Computed values

Formula; System; Theory; Remark; Log10 of the rate of crossing the barrier in s⁻¹ (from the gas at 1 Torr, per free site, 100 °C); Log10 of the rate of crossing the barrier in s⁻¹ (from the gas at 1 Torr, per free site, 200 °C); Log10 of the rate of crossing the barrier in s⁻¹ (from the gas at 1 Torr, per free site, 300 °C); Log10 of the rate of crossing the barrier in s⁻¹ (from the gas at 1 Torr, per free site, 400 °C); Log10 of the rate constant of crossing the barrier in s⁻¹ (from the adsorbed state, 100 °C); Log10 of the rate constant of crossing the barrier in s⁻¹ (from the adsorbed state, 200 °C)
low-cristobalite SiO2(101) carrying 4.9 single (Q³) SiOH groups per 100 Å²; "reaction O-Zr(NMe2)3* + H2S → O-Zr(NMe2)2(SH)* + HNMe2 (co-reactant's ligand exchange; following O-H* + Zr(NMe2)4 → O-Zr(NMe2)3* + HNMe2; the grafted Zr is bonded to one O and one OH of the surface), 1.63 nm² supercell"; transition-state theory on HSE06-D3(BJ)//r²SCAN+rVV10; "r2SCAN+rVV10 missed its lab check on barriers; the products lie above the transition state; the starting surface has a lower form"; 4.6; 4.0; 3.6; 3.4; 8.8; 9.5